DFT results

Crystal; System; Functional; Remark; Electromechanical coupling kt² [%]
w-Al0.67Sc0.33N:Lu with Lu at 12.5% of cation sites; no applied stress, one SQS realization with cell contents Al26Sc16Lu6N48; DFT (LDA); the same calculation in r2SCAN+rVV10 missed its lab check; 35.2
w-Al0.67Sc0.33N:Y with Y at 8.33% of cation sites; (0001) film, equibiaxial strain -2%, one SQS realization, cell contents Al28Sc16Y4N48; r2SCAN+rVV10; this method missed its lab check; 12.9
wurtzite Al0.67Sc0.33N with Ga on 8.33% of the cation sites; (0001) film at 0% biaxial strain, one quasi-random Al28Sc16Ga4N48 cell; r2SCAN+rVV10; this method missed its lab check; 19.8
wurtzite AlN with Ca on 4.17% of the cation sites and O on 4.17% of the anion sites; stress-free, one quasi-random Al46Ca2N46O2 cell; DFT-HSE06; the same calculation in r2SCAN+rVV10 missed its lab check; 8.3
wurtzite-type ZnO; (0001) thin film under -1% biaxial strain; DFT-r2SCAN; not checked against measurements; 6.1
w-Al0.75Sc0.25N:Y with Y at 8.33% of cation sites; no applied stress, one SQS realization with cell contents Al32Sc12Y4N48; r2SCAN+rVV10; this method missed its lab check; 17.7
wurtzite AlN with substitutional Zn (4.17% of cations) and substitutional O (4.17% of anions); no applied stress, one SQS realization with cell contents Al46Zn2N46O2; DFT-r2SCAN; the same calculation in r2SCAN+rVV10 missed its lab check; 6.3
wurtzite GaN with La on 16.7% of the cation sites; (0001) film at 0% biaxial strain, one quasi-random Ga40La8N48 cell; DFT (LDA); not checked against measurements; 2.8
wurtzite AlN with Zn on 12.5% of the cation sites and compensating vacancies on 4.17% of the N sites; no applied stress, one SQS realization with cell contents Al42Zn6N46; DFT-PBEsol; the same calculation in r2SCAN+rVV10 missed its lab check; 7.5
w-GaN:Sc with Sc at 25% of cation sites; (0001) film, equibiaxial strain +3%, one SQS realization, cell contents Ga36Sc12N48; DFT-r2SCAN; not checked against measurements; 15.9
wurtzite AlN with Lu on 33.3% of the cation sites; (0001) film at -3% biaxial strain, one quasi-random Al32Lu16N48 cell; r2SCAN+rVV10; this method missed its lab check; 5.8
w-Ga0.75Sc0.25N:B with B at 2.08% of cation sites; no applied stress, one SQS realization with cell contents Ga35Sc12BN48; DFT-PBEsol; not checked against measurements; 6.9
GaN (wurtzite), Zn content 8.33% and Ge content 8.33% of cation sites; no applied stress, one SQS realization with cell contents Ga40Zn4Ge4N48; DFT-r2SCAN; not checked against measurements; 1.2
w-ZnO:Mg with Mg at 50% of cation sites; (0001) film, equibiaxial strain -1%, one SQS realization, cell contents Zn24Mg24O48; DFT-PBEsol; not checked against measurements; 10.7
wurtzite AlN with Ca on 16.7% of the cation sites and Si on 16.7% of the cation sites; (0001) film at +3% biaxial strain, one quasi-random Al32Ca8Si8N48 cell; r2SCAN+rVV10; this method missed its lab check; 10.8
wurtzite Al0.75Sc0.25N with Mg on 8.33% of the cation sites and Ti on 8.33% of the cation sites; stress-free, one quasi-random Al28Sc12Ti4Mg4N48 cell; DFT-HSE06; the same calculation in r2SCAN+rVV10 missed its lab check; 21.3
w-Al0.83Sc0.17N:Ga with Ga at 8.33% of cation sites; no applied stress, one SQS realization with cell contents Al36Sc8Ga4N48; r2SCAN+rVV10; this method missed its lab check; 11.0
GaN (wurtzite), Ca content 16.7% and Si content 16.7% of cation sites; no applied stress, one SQS realization with cell contents Ga32Ca8Si8N48; r2SCAN+rVV10; "not checked against measurements; functionals disagree widely"; 1.8
w-GaN:Dy with Dy at 4.17% of cation sites; no applied stress, one SQS realization with cell contents Ga46Dy2N48; DFT-r2SCAN; not checked against measurements; 1.9
w-GaN:Y with Y at 33.3% of cation sites; no applied stress, one SQS realization with cell contents Ga32Y16N48; DFT-PBEsol; not checked against measurements; 11.4
AlN (wurtzite), Zn content 4.17% and Ti content 4.17% of cation sites; no applied stress, one SQS realization with cell contents Al44Zn2Ti2N48; DFT-HSE06; the same calculation in r2SCAN+rVV10 missed its lab check; 7.2
AlN (wurtzite), Sr content 8.33% and Sn content 8.33% of cation sites; no applied stress, one SQS realization with cell contents Al40Sr4Sn4N48; DFT-HSE06; the same calculation in r2SCAN+rVV10 missed its lab check; 5.4
w-AlN:Y with Y at 8.33% of cation sites; (0001) film, equibiaxial strain -3%, one SQS realization, cell contents Al44Y4N48; r2SCAN+rVV10; this method missed its lab check; 3.7
wurtzite Al0.75Sc0.25N with La on 16.7% of the cation sites; (0001) film at +3% biaxial strain, one quasi-random Al28Sc12La8N48 cell; DFT-r2SCAN; the same calculation in r2SCAN+rVV10 missed its lab check; 18.4